First-principles data

## W2Ir9Pt (P4/mmm, No. 123), neutral Pt monovacancy, supercell size: 48 atoms
HSE06 hybrid DFT results
electronic density of states near the Fermi level (within about 0.4 eV): 0.443 states/eV per atom